{"compound": "Cu", "space_group": "Fm-3m", "system": "free-standing 0.21 nm thick (111) film, 1 atomic layer, 300 K, current along [1-21]", "method": "RPBE on rescaled r2SCAN geometries", "remark": "not checked against measurements", "ballistic conductance per width [G₀/nm]": 3.18, "ballistic conductance per cross-sectional area [×10¹⁵ S/m²]": 1.16, "ratio to the bulk's ballistic conductance per area": 1.08, "ratio to the bulk's conductivity (at the same constant relaxation time)": 1.28}
{"compound": "Rh", "space_group": "Fm-3m", "system": "isolated 1.21 nm thick (110) slab, 9 atomic layers thick, top surface covered by an ordered chlorine overlayer at 9.8 atoms nm⁻², T = 300 K, current ∥ [1-10]", "method": "RPBE on rescaled r2SCAN geometries", "remark": "not checked against measurements; functionals differ widely on its moments; the adsorbed atoms are so close that they probably repel and overlap", "ballistic conductance per width (Fermi level shifted by -0.2 eV) [G₀/nm]": 23.5, "ballistic conductance per width (Fermi level shifted by -0.1 eV) [G₀/nm]": 22.9, "ballistic conductance per width (Fermi level shifted by +0.1 eV) [G₀/nm]": 25.5, "ballistic conductance per width (Fermi level shifted by +0.2 eV) [G₀/nm]": 25.7}
{"compound": "CoSi₂", "space_group": "Fm-3m", "system": "isolated 1.13 nm thick (110) slab, 6 atomic layers thick, top surface covered by an ordered oxygen overlayer at 5 atoms nm⁻², T = 300 K, current ∥ [001]", "method": "RPBE on rescaled r2SCAN geometries", "remark": "not checked against measurements", "ballistic conductance per width (Fermi level shifted by -0.2 eV) [G₀/nm]": 7.31, "ballistic conductance per width (Fermi level shifted by -0.1 eV) [G₀/nm]": 6.86, "ballistic conductance per width (Fermi level shifted by +0.1 eV) [G₀/nm]": 6.55, "ballistic conductance per width (Fermi level shifted by +0.2 eV) [G₀/nm]": 6.04}
{"compound": "Ta", "space_group": "Im-3m", "system": "isolated 0.67 nm thick (111) slab, 7 ML, T = 300 K, I ∥ [1-21]", "method": "PBEsol on rescaled r2SCAN geometries", "remark": "not checked against measurements; functionals differ widely on its moments", "ballistic conductance per width (Fermi level shifted by -0.2 eV) [G₀/nm]": 6.52, "ballistic conductance per width (Fermi level shifted by -0.1 eV) [G₀/nm]": 6.71, "ballistic conductance per width (Fermi level shifted by +0.1 eV) [G₀/nm]": 6.05, "ballistic conductance per width (Fermi level shifted by +0.2 eV) [G₀/nm]": 4.85}
{"compound": "NiSi", "space_group": "Pnma", "system": "isolated 1.11 nm thick (001) slab, atomic layers: 16, termination: Si on Ni (both faces), unrelaxed first interlayer spacing: 0.59 Å, temperature: 300 K, current direction: [010]", "method": "RPBE on rescaled r2SCAN geometries", "remark": "not checked against measurements", "ballistic conductance per width (Fermi level shifted by -0.2 eV) [G₀/nm]": 7.75, "ballistic conductance per width (Fermi level shifted by -0.1 eV) [G₀/nm]": 7.53, "ballistic conductance per width (Fermi level shifted by +0.1 eV) [G₀/nm]": 7.74, "ballistic conductance per width (Fermi level shifted by +0.2 eV) [G₀/nm]": 8.73}
{"compound": "RhAl", "space_group": "Pm-3m", "system": "isolated 0.63 nm thick (110) slab, 3 atomic layers thick, top surface covered by an ordered oxygen overlayer at 8 atoms nm⁻², T = 300 K, current ∥ [001]", "method": "r2SCAN meta-GGA", "remark": "not checked against measurements", "ballistic conductance per width (Fermi level shifted by -0.2 eV) [G₀/nm]": 5.73, "ballistic conductance per width (Fermi level shifted by -0.1 eV) [G₀/nm]": 5.58, "ballistic conductance per width (Fermi level shifted by +0.1 eV) [G₀/nm]": 5.52, "ballistic conductance per width (Fermi level shifted by +0.2 eV) [G₀/nm]": 5.97}
{"compound": "PtSi", "space_group": "Pnma", "system": "isolated 0.18 nm thick (010) slab, 1 monolayer, 300 K, transport along [100]", "method": "PBEsol + non-self-consistent spin-orbit coupling on rescaled r2SCAN geometries", "remark": "not checked against measurements; as cut, the layer is separate chains rather than a bonded sheet; partly reconstructed from the ideal cut", "ballistic conductance per width [G₀/nm]": 0.961, "ballistic conductance per cross-sectional area [×10¹⁵ S/m²]": 0.414, "ratio to the bulk's ballistic conductance per area": 0.919, "ratio to the bulk's conductivity (at the same constant relaxation time)": 0.384}
{"compound": "Ir", "space_group": "Fm-3m", "system": "isolated 1.11 nm thick (111) slab, 5 atomic layers thick, top surface covered by an ordered hydrogen overlayer at 7.8 atoms nm⁻², T = 300 K, current ∥ [1-21]", "method": "PBEsol + non-self-consistent spin-orbit coupling on rescaled r2SCAN geometries", "remark": "not checked against measurements", "ballistic conductance per width [G₀/nm]": 20.5, "ballistic conductance per cross-sectional area [×10¹⁵ S/m²]": 1.43, "ratio to the bulk's ballistic conductance per area": 0.747, "ratio to the bulk's conductivity (at the same constant relaxation time)": 0.529, "ratio to the clean film's ballistic conductance (along the same crystal direction)": 0.835}
{"compound": "Al", "space_group": "Fm-3m", "system": "isolated 1.2 nm thick (100) slab, 6 ML, T = 300 K, I ∥ [011]", "method": "PBEsol on rescaled r2SCAN geometries", "remark": "not checked against measurements", "ballistic conductance per width (Fermi level shifted by -0.2 eV) [G₀/nm]": 20.4, "ballistic conductance per width (Fermi level shifted by -0.1 eV) [G₀/nm]": 21.2, "ballistic conductance per width (Fermi level shifted by +0.1 eV) [G₀/nm]": 22.6, "ballistic conductance per width (Fermi level shifted by +0.2 eV) [G₀/nm]": 22.9}
{"compound": "Ru", "space_group": "P6₃/mmc", "system": "isolated 0.64 nm thick (0001) slab, 3 ML, T = 300 K, I ∥ [11-20]", "method": "PBEsol + non-self-consistent spin-orbit coupling on rescaled r2SCAN geometries", "remark": "not checked against measurements", "ballistic conductance per width (Fermi level shifted by -0.2 eV) [G₀/nm]": 12.0, "ballistic conductance per width (Fermi level shifted by -0.1 eV) [G₀/nm]": 12.8, "ballistic conductance per width (Fermi level shifted by +0.1 eV) [G₀/nm]": 13.8, "ballistic conductance per width (Fermi level shifted by +0.2 eV) [G₀/nm]": 14.1}
{"compound": "CoAl", "space_group": "Pm-3m", "system": "isolated 1.8 nm thick (110) slab, 9 ML, T = 300 K, I ∥ [1-10]", "method": "r2SCAN on rescaled PBEsol geometries", "remark": "not checked against measurements", "ballistic conductance per width (Fermi level shifted by -0.2 eV) [G₀/nm]": 10.2, "ballistic conductance per width (Fermi level shifted by -0.1 eV) [G₀/nm]": 9.11, "ballistic conductance per width (Fermi level shifted by +0.1 eV) [G₀/nm]": 7.85, "ballistic conductance per width (Fermi level shifted by +0.2 eV) [G₀/nm]": 9.92}
{"compound": "CoSi", "space_group": "P2₁3", "system": "isolated 0.62 nm thick (110) slab, T = 300 K, J ∥ [1-10], thickness 12 atomic layers, Si outermost on both faces, cuts 0.58 Å above the Co/Si layer beneath", "method": "PBEsol on rescaled r2SCAN geometries", "remark": "not checked against measurements; functionals differ widely on its moments", "ballistic conductance per width (Fermi level shifted by -0.2 eV) [G₀/nm]": 1.21, "ballistic conductance per width (Fermi level shifted by -0.1 eV) [G₀/nm]": 2.42, "ballistic conductance per width (Fermi level shifted by +0.1 eV) [G₀/nm]": 3.47, "ballistic conductance per width (Fermi level shifted by +0.2 eV) [G₀/nm]": 3.78}
{"compound": "IrAl", "space_group": "Pm-3m", "system": "isolated 1.12 nm thick (111) slab, 13 atomic layers, Al-terminated on both sides, T = 300 K, transport along [1-21]", "method": "PBEsol + non-self-consistent spin-orbit coupling on rescaled r2SCAN geometries", "remark": "not checked against measurements", "ballistic conductance per width [G₀/nm]": 6.99, "ballistic conductance per cross-sectional area [×10¹⁵ S/m²]": 0.483, "ratio to the bulk's ballistic conductance per area": 1.56, "ratio to the bulk's conductivity (at the same constant relaxation time)": 1.15}
{"compound": "Co", "space_group": "Fm-3m", "system": "isolated 0.69 nm thick (100) slab, 4 ML, T = 300 K, I ∥ [011]", "method": "DFT (PBEsol)", "remark": "not checked against measurements; a lower magnetic state may have been missed", "ballistic conductance per width (Fermi level shifted by -0.2 eV) [G₀/nm]": 14.3, "ballistic conductance per width (Fermi level shifted by -0.1 eV) [G₀/nm]": 13.6, "ballistic conductance per width (Fermi level shifted by +0.1 eV) [G₀/nm]": 14.4, "ballistic conductance per width (Fermi level shifted by +0.2 eV) [G₀/nm]": 14.9}
{"compound": "TaP", "space_group": "I4₁md", "system": "isolated 0.5 nm thick (100) slab, 3 ML, T = 300 K, I ∥ [010]", "method": "PBEsol on rescaled r2SCAN geometries", "remark": "not checked against measurements", "ballistic conductance per width [G₀/nm]": 3.68, "ballistic conductance per cross-sectional area [×10¹⁵ S/m²]": 0.575, "ratio to the bulk's ballistic conductance per area": 11.3, "ratio to the bulk's conductivity (at the same constant relaxation time)": 5.49, "share of the ballistic conductance in the majority spin channel [%]": 61}
{"compound": "MoP", "space_group": "P-6m2", "system": "isolated 0.49 nm thick (11-20) slab, 3 ML, T = 300 K, I ∥ [0001]", "method": "r2SCAN meta-GGA", "remark": "not checked against measurements", "ballistic conductance per width [G₀/nm]": 1.86, "ballistic conductance per cross-sectional area [×10¹⁵ S/m²]": 0.297, "ratio to the bulk's ballistic conductance per area": 0.404, "ratio to the bulk's conductivity (at the same constant relaxation time)": 0.284}
{"compound": "NiAl", "space_group": "Pm-3m", "system": "isolated 0.4 nm thick (110) slab, 2 ML, T = 300 K, I ∥ [1-10]", "method": "RPBE on rescaled r2SCAN geometries", "remark": "not checked against measurements", "ballistic conductance per width [G₀/nm]": 7.11, "ballistic conductance per cross-sectional area [×10¹⁵ S/m²]": 1.34, "ratio to the bulk's ballistic conductance per area": 1.34, "ratio to the bulk's conductivity (at the same constant relaxation time)": 1.37}
{"compound": "W", "space_group": "Im-3m", "system": "isolated 1.83 nm thick (111) slab, 20 ML, T = 300 K, I ∥ [1-21]", "method": "RPBE on rescaled r2SCAN geometries", "remark": "not checked against measurements", "ballistic conductance per width (Fermi level shifted by -0.2 eV) [G₀/nm]": 11.2, "ballistic conductance per width (Fermi level shifted by -0.1 eV) [G₀/nm]": 10.5, "ballistic conductance per width (Fermi level shifted by +0.1 eV) [G₀/nm]": 7.75, "ballistic conductance per width (Fermi level shifted by +0.2 eV) [G₀/nm]": 7.75}
{"compound": "Nb", "space_group": "Im-3m", "system": "free-standing 3.05 nm thick (110) film, 13 atomic layers, 300 K, current along [001]", "method": "RPBE on rescaled r2SCAN geometries", "remark": "not checked against measurements", "ballistic conductance per width [G₀/nm]": 67.5, "ballistic conductance per cross-sectional area [×10¹⁵ S/m²]": 1.70, "ratio to the bulk's ballistic conductance per area": 0.900, "ratio to the bulk's conductivity (at the same constant relaxation time)": 0.821}
{"compound": "Al₃Sc", "space_group": "Pm-3m", "system": "isolated 2.36 nm thick (111) slab, 10 ML, T = 300 K, I ∥ [10-1]", "method": "r2SCAN meta-GGA", "remark": "not checked against measurements", "ballistic conductance per width (Fermi level shifted by -0.2 eV) [G₀/nm]": 12.4, "ballistic conductance per width (Fermi level shifted by -0.1 eV) [G₀/nm]": 12.0, "ballistic conductance per width (Fermi level shifted by +0.1 eV) [G₀/nm]": 11.0, "ballistic conductance per width (Fermi level shifted by +0.2 eV) [G₀/nm]": 10.1}
{"compound": "CuAl₂", "space_group": "I4/mcm", "system": "isolated 0.8 nm thick (100) slab, ordered fluorine adsorption at 3.5 atoms/nm² on the upper face of a slab of 8 atomic planes, each side ending in Al initially 1.09 Å from the Al plane beneath, conduction along [001] at 300 K", "method": "RPBE on rescaled r2SCAN geometries", "remark": "not checked against measurements", "ballistic conductance per width [G₀/nm]": 7.83, "ballistic conductance per cross-sectional area [×10¹⁵ S/m²]": 0.744, "ratio to the bulk's ballistic conductance per area": 0.659, "ratio to the bulk's conductivity (at the same constant relaxation time)": 0.524, "ratio to the clean film's ballistic conductance (along the same crystal direction)": 0.937}
{"compound": "TiN", "space_group": "Fm-3m", "system": "isolated 0.64 nm thick (100) slab, 3 atomic layers thick, top surface covered by an ordered chlorine overlayer at 5.6 atoms nm⁻², T = 300 K, current ∥ [001]", "method": "RPBE on rescaled r2SCAN geometries", "remark": "not checked against measurements", "ballistic conductance per width [G₀/nm]": 6.76, "ballistic conductance per cross-sectional area [×10¹⁵ S/m²]": 0.817, "ratio to the bulk's ballistic conductance per area": 0.744, "ratio to the bulk's conductivity (at the same constant relaxation time)": 0.617, "ratio to the clean film's ballistic conductance (along the same crystal direction)": 0.775}
{"compound": "RuAl", "space_group": "Pm-3m", "system": "isolated 0.75 nm thick (100) slab, thickness 5 atomic layers, two Al-terminated surfaces, plus an ordered top-side N adlayer, areal density 5.6 at./nm², T = 300 K, I ∥ [010]", "method": "RPBE on rescaled r2SCAN geometries", "remark": "not checked against measurements", "ballistic conductance per width (Fermi level shifted by -0.2 eV) [G₀/nm]": 7.82, "ballistic conductance per width (Fermi level shifted by -0.1 eV) [G₀/nm]": 7.04, "ballistic conductance per width (Fermi level shifted by +0.1 eV) [G₀/nm]": 6.02, "ballistic conductance per width (Fermi level shifted by +0.2 eV) [G₀/nm]": 5.29}
{"compound": "NbAs", "space_group": "I4₁md", "system": "isolated 0.45 nm thick (112) slab, [1-10] transport at 300 K, 4 atomic planes, top and bottom surfaces differ, upper one terminated by Nb", "method": "PBEsol + non-self-consistent spin-orbit coupling on rescaled r2SCAN geometries", "remark": "not checked against measurements", "ballistic conductance per width (Fermi level shifted by -0.2 eV) [G₀/nm]": 2.80, "ballistic conductance per width (Fermi level shifted by -0.1 eV) [G₀/nm]": 1.41, "ballistic conductance per width (Fermi level shifted by +0.1 eV) [G₀/nm]": 0.875, "ballistic conductance per width (Fermi level shifted by +0.2 eV) [G₀/nm]": 1.74}
{"compound": "TiSi₂", "space_group": "Fddd", "system": "isolated 1.49 nm thick (001) slab, [1-10] transport at 300 K, thickness of 7 atomic layers, lattice parameters ordered a < b < c", "method": "RPBE on rescaled r2SCAN geometries", "remark": "not checked against measurements", "ballistic conductance per width (Fermi level shifted by -0.2 eV) [G₀/nm]": 8.83, "ballistic conductance per width (Fermi level shifted by -0.1 eV) [G₀/nm]": 7.42, "ballistic conductance per width (Fermi level shifted by +0.1 eV) [G₀/nm]": 8.08, "ballistic conductance per width (Fermi level shifted by +0.2 eV) [G₀/nm]": 10.4}
{"compound": "MoSi₂", "space_group": "I4/mmm", "system": "isolated 1.13 nm thick (110) slab, 5 ML, T = 300 K, I ∥ [1-1-1]", "method": "PBEsol + non-self-consistent spin-orbit coupling on rescaled r2SCAN geometries", "remark": "not checked against measurements", "ballistic conductance per width (Fermi level shifted by -0.2 eV) [G₀/nm]": 5.77, "ballistic conductance per width (Fermi level shifted by -0.1 eV) [G₀/nm]": 5.38, "ballistic conductance per width (Fermi level shifted by +0.1 eV) [G₀/nm]": 5.76, "ballistic conductance per width (Fermi level shifted by +0.2 eV) [G₀/nm]": 6.31}
{"compound": "Mo", "space_group": "Im-3m", "system": "isolated 0.63 nm thick (100) slab, 4 ML, T = 300 K, I ∥ [011]", "method": "RPBE on rescaled r2SCAN geometries", "remark": "not checked against measurements; functionals differ widely on its moments", "ballistic conductance per width [G₀/nm]": 9.82, "ballistic conductance per cross-sectional area [×10¹⁵ S/m²]": 1.20, "ratio to the bulk's ballistic conductance per area": 1.03, "ratio to the bulk's conductivity (at the same constant relaxation time)": 0.524}
{"compound": "Ag", "space_group": "Fm-3m", "system": "isolated 1.42 nm thick (111) slab, 6 ML, T = 300 K, I ∥ [10-1]", "method": "r2SCAN meta-GGA", "remark": "not checked against measurements", "ballistic conductance per width (Fermi level shifted by -0.2 eV) [G₀/nm]": 16.4, "ballistic conductance per width (Fermi level shifted by -0.1 eV) [G₀/nm]": 16.6, "ballistic conductance per width (Fermi level shifted by +0.1 eV) [G₀/nm]": 16.8, "ballistic conductance per width (Fermi level shifted by +0.2 eV) [G₀/nm]": 17.0}
{"compound": "Os", "space_group": "P6₃/mmc", "system": "isolated 0.43 nm thick (0001) slab, 2 ML, T = 300 K, I ∥ [11-20]", "method": "PBEsol on rescaled r2SCAN geometries", "remark": "not checked against measurements", "ballistic conductance per width (Fermi level shifted by -0.2 eV) [G₀/nm]": 7.91, "ballistic conductance per width (Fermi level shifted by -0.1 eV) [G₀/nm]": 8.05, "ballistic conductance per width (Fermi level shifted by +0.1 eV) [G₀/nm]": 9.93, "ballistic conductance per width (Fermi level shifted by +0.2 eV) [G₀/nm]": 10.5}
{"compound": "TiAl", "space_group": "P4/mmm", "system": "isolated 0.46 nm thick (111) slab, 2-atomic-layer film at 300 K, current flow parallel to [11-2], indexed in the four-atom cell setting", "method": "RPBE on rescaled r2SCAN geometries", "remark": "not checked against measurements; a lower magnetic state may have been missed", "ballistic conductance per width [G₀/nm]": 4.09, "ballistic conductance per cross-sectional area [×10¹⁵ S/m²]": 0.677, "ratio to the bulk's ballistic conductance per area": 0.848, "ratio to the bulk's conductivity (at the same constant relaxation time)": 0.693, "share of the ballistic conductance in the majority spin channel [%]": 45}
{"compound": "ZrN", "space_group": "Fm-3m", "system": "free-standing 1.83 nm thick (100) film, 8 atomic layers, 300 K, current along [001]", "method": "r2SCAN meta-GGA", "remark": "not checked against measurements", "ballistic conductance per width [G₀/nm]": 22.3, "ballistic conductance per cross-sectional area [×10¹⁵ S/m²]": 0.941, "ratio to the bulk's ballistic conductance per area": 0.896, "ratio to the bulk's conductivity (at the same constant relaxation time)": 0.818}
{"compound": "IrSi", "space_group": "Pnma", "system": "isolated 0.42 nm thick (101) slab, atomic layers: 6, termination: Ir on Si (both faces), unrelaxed first interlayer spacing: 0.21 Å, temperature: 300 K, current direction: [10-1]", "method": "PBEsol on rescaled r2SCAN geometries", "remark": "not checked against measurements; partly reconstructed from the ideal cut", "ballistic conductance per width (Fermi level shifted by -0.2 eV) [G₀/nm]": 2.16, "ballistic conductance per width (Fermi level shifted by -0.1 eV) [G₀/nm]": 2.20, "ballistic conductance per width (Fermi level shifted by +0.1 eV) [G₀/nm]": 1.77, "ballistic conductance per width (Fermi level shifted by +0.2 eV) [G₀/nm]": 2.19}